With rev-vdW-DF2, we obtain for RuO4 adsorbed on the Ru(10-15) surface precovered with 8.9 × 10^14 NH/cm² (surface cell area 1.35 nm²) (remark: this method missed its lab check on clean surfaces; the layer rearranges into a higher form than its reference, and a lower one may exist; it may split as it lands) an E_ads − E_ads(clean surface), positive if weaker of 2.11 eV.